DFT results

According to DFT-HSE06, an Al_{i} center in disilicon dinitride oxide (Si2ON2) in Cmc2_1, No. 36 (using elemental reference phases for the atomic chemical potentials) (remark: a lower state may be missing; not checked against measurements) has a defect formation energy with EF halfway between the VBM and CBM of 3.93 eV, a lowest-formation-energy charge state at midgap of 1 e, an E_form at the VBM (q = +3) of -3.90 eV, an E_form at the VBM (q = +2) of -1.83 eV, an E_form at the VBM (q = +1) of 0.63 eV and an E_form at the VBM (q = -2) of 14.43 eV.

According to r2SCAN+rVV10 with HSE06 band edges, a Cr_{Ge} center in rhombohedral germanium(II) telluride (using elemental reference phases for the atomic chemical potentials) (remark: not checked against measurements) has a defect formation energy with EF halfway between the VBM and CBM of -0.15 eV and a lowest-formation-energy charge state at midgap of 0.00 e.

According to r2SCAN with HSE06 band edges, a B_{Cd} center in hawleyite (cadmium monosulfide) (using elemental reference phases for the atomic chemical potentials) (remark: not checked against measurements) has a defect formation energy with EF halfway between the VBM and CBM of 1.71 eV and a lowest-formation-energy charge state at midgap of 1 e.

At the rev-vdW-DF2 with HSE06 band edges level, a B_{Ge} center in α-quartz germanium(IV) oxide in P3_121, No. 152 (using elemental reference phases for the atomic chemical potentials) (remark: not checked against measurements) shows a defect formation energy with EF halfway between the VBM and CBM of -0.05 eV and a lowest-formation-energy charge state at midgap of -1 e.

At the DFT-HSE06 level, Ta on In's site in wurtzite InN in P63mc (with the pure elements as reservoirs) (remark: an unsure finite-size correction; a hybrid suits this metal reservoir poorly; not checked against measurements) shows a defect formation energy with EF halfway between the VBM and CBM of -5.05 eV, a lowest-formation-energy charge state at midgap of 2 e and an E_form at the VBM (q = +2) of -5.73 eV.

According to r2SCAN with HSE06 band edges, an As_{O} center in alpha-aluminum(III) oxide (using elemental reference phases for the atomic chemical potentials) (remark: not checked against measurements) has a defect formation energy with EF halfway between the VBM and CBM of 12.64 eV and a lowest-formation-energy charge state at midgap of 0.00 e.

According to rev-vdW-DF2 with HSE06 band edges, a Co_{i} center in anatase titanium(IV) oxide in I4_1/amd, No. 141 (using elemental reference phases for the atomic chemical potentials) (remark: a lower state may be missing; not checked against measurements) has a defect formation energy with EF halfway between the VBM and CBM of -1.17 eV and a lowest-formation-energy charge state at midgap of 3 e.

At the rev-vdW-DF2 with HSE06 band edges level, a Zr_{Al} center in ordered Ga0.125Al0.875N in Cm, No. 8 (ordered alloy, 4-fold N-coordinated 4b site, mean host bond length 1.89 Å, pure-element chemical potentials) (remark: not checked against measurements) shows a defect formation energy with EF halfway between the VBM and CBM of 1.00 eV and a lowest-formation-energy charge state at midgap of 1 e.

According to rev-vdW-DF2 with HSE06 band edges, a N_{i} center in alpha-quartz silicon(IV) oxide in P3_221, No. 154 (using elemental reference phases for the atomic chemical potentials) (remark: a lower state may be missing; not checked against measurements) has a defect formation energy with EF halfway between the VBM and CBM of 4.29 eV and a lowest-formation-energy charge state at midgap of 0.00 e.

According to DFT-HSE06, Mo on B's site in zinc-blende BP in F-43m (with the pure elements as reservoirs) (remark: a hybrid suits this metal reservoir poorly; not checked against measurements) has a defect formation energy with EF halfway between the VBM and CBM of 4.98 eV, a lowest-formation-energy charge state at midgap of 0.00 e, an E_form at the VBM (q = +1) of 4.23 eV, an E_form at the VBM (q = 0) of 4.98 eV and an E_form at the VBM (q = -1) of 6.39 eV.

At the r2SCAN+rVV10 with HSE06 band edges level, a Sb_{W} center in 2H-tungsten(IV) selenide in P6_3/mmc, No. 194 (using elemental reference phases for the atomic chemical potentials) (remark: not checked against measurements) shows a defect formation energy with EF halfway between the VBM and CBM of 4.43 eV and a lowest-formation-energy charge state at midgap of -1 e.

According to DFT-HSE06, a W_{i} center in ferroelectric orthorhombic hafnium(IV) oxide (using elemental reference phases for the atomic chemical potentials) (remark: a lower state may be missing; a hybrid suits this metal reservoir poorly; not checked against measurements) has a defect formation energy with EF halfway between the VBM and CBM of 6.39 eV, a lowest-formation-energy charge state at midgap of 2 e, an E_form at the VBM (q = +5) of -7.24 eV, an E_form at the VBM (q = +4) of -5.20 eV, an E_form at the VBM (q = +3) of -2.49 eV and an E_form at the VBM (q = +2) of 0.31 eV.